Calculated properties

[r²SCAN+rVV10] AlGaNAs [R3m, rhombohedral], neutral Al vacancy defect (Vac_Al), 28-atom cell: density of states within about 0.4 eV of the Fermi energy = 0.141 states/eV per atom
[GGA-PBEsol] WTaN₂ [P6̄m2, hexagonal], N-site O (O_N), 1 in 18: density of states within about 0.4 eV of the Fermi energy = 0.386 states/eV per atom
[GGA-PBE] In₄CuAg [I422, tetragonal], Ag-site Cd (Cd_Ag), 1 in 4: density of states within about 0.4 eV of the Fermi energy = 0.358 states/eV per atom
[AM05] Zn₂CaSb₂ [P3̄m1, trigonal], neutral Ca vacancy defect (Vac_Ca), 30-atom cell: density of states within about 0.4 eV of the Fermi energy = 0.195 states/eV per atom